First-principles data

Compound; Symmetry; Method; Result
TiW3; Immm; r²SCAN; formation energy -0.06 eV per atom
Co4Ni(120); I4/m; r²SCAN; work function 4.45 eV